First-principles data

We ran hybrid DFT (HSE06) on missing O atom near the interface of a SiO2 film on GaN(1-100) (d = 0.7 Å from interface 2 into a-SiO2, first shell 1 Ga / 1 Si) (remark: one site in one model; a metastable level; not converged with the cell's size; this method missed its lab check; includes rebonding) and found that its trap energy E_T − E_v in GaN band-edge reference, vertical transition +2 → +1 is 3.11 eV, its reorganisation energy released in charge state +1 after vertical charge transition from +2 is 1.23 eV, its trap energy E_T − E_v in GaN band-edge reference, vertical transition +1 → +2 is 0.62 eV, its reorganisation energy released in charge state +2 after vertical charge transition from +1 is 1.25 eV and its mass-weighted displacement ΔQ between charge states +2 and +1 is 4.1 amu^½ Å.
We ran hybrid DFT (HSE06) on an N vacancy near the interface of Al2O3 on GaN(0001) (6.2 Å into the GaN from interface 2, the N face, (000-1), of GaN against Al2O3, at a site bonded to 4 Ga) (remark: one site in one model; a metastable level; this method missed its lab check) and found that its trap energy E_T − E_v in GaN band-edge reference, vertical transition +2 → +1 is 1.30 eV, its reorganisation energy released in charge state +1 after vertical charge transition from +2 is 0.95 eV, its trap energy E_T − E_v in GaN band-edge reference, vertical transition +1 → +2 is -0.49 eV, its reorganisation energy released in charge state +2 after vertical charge transition from +1 is 0.84 eV and its mass-weighted displacement ΔQ between charge states +2 and +1 is 3.6 amu^½ Å.
We ran hybrid DFT (HSE06) on an Ga3≡N• dangling bond near the Si3N4/polar GaN interfaces (N-face GaN(000-1)/Si3N4, interface no. 2, 1.0 Å on the GaN side) (remark: one site in one model; this method failed its lab check on Si and SiC) and found that its trap energy E_T − E_v in GaN band-edge reference, vertical transition 0 → -1 is 2.06 eV, its reorganisation energy released in charge state -1 after vertical charge transition from 0 is 0.74 eV, its trap energy E_T − E_v in GaN band-edge reference, vertical transition -1 → 0 is 0.67 eV, its reorganisation energy released in charge state 0 after vertical charge transition from -1 is 0.66 eV and its mass-weighted displacement ΔQ between charge states 0 and -1 is 2.0 amu^½ Å.
We ran hybrid DFT (HSE06) on an N dangling bond (backed by three Ga) near the interface of HfO2 on GaN(0001) (1.3 Å into the GaN from interface 2, the N face, (000-1), of GaN against HfO2) (remark: one site in one model; a metastable level; this method failed its lab check on Si and SiC; includes rebonding) and found that its trap energy E_T − E_v in GaN band-edge reference, vertical transition 0 → -1 is 2.43 eV, its reorganisation energy released in charge state -1 after vertical charge transition from 0 is 0.95 eV, its trap energy E_T − E_v in GaN band-edge reference, vertical transition -1 → 0 is 0.56 eV, its reorganisation energy released in charge state 0 after vertical charge transition from -1 is 0.93 eV and its mass-weighted displacement ΔQ between charge states 0 and -1 is 8.6 amu^½ Å.